Computed values

PBEsol predicts that monoclinic Al6PAs5 (Cm, monoclinic) has a length of lattice vector a of 6.918 Å, a lattice parameter b of 11.98 Å, a c lattice constant of 6.918 Å, a ρ_calc of 3.485 g/cc, an average nearest-neighbor distance of 2.424 Å and a ∠(a, c) of the conventional cell of 109.5 deg.
r2SCAN+rVV10 gives TaW3Se7Te (P3m1) a length of lattice vector a of 3.360 Å and a c lattice constant of 26.51 Å.